Simulation summary

Crystal; Space group; Case; Functional; IP [eV]; experimental value
ordered Sc0.8Al0.2N; No. 71; (010) surface plane, 6.6-Å-thick slab; HSEsol; 4.3; -
NaCl-type potassium iodide; -; (001) surface plane, 14.0-Å-thick slab; DFT-LDA; 5.9; KI (Fm-3m): ionisation energy = 7.19 eV (photoelectric threshold)